First-principles data

Compound	Symmetry	Method	Theoretical band gap [eV]
monoclinic MnCrF₅	C2/c	HSE06	3.73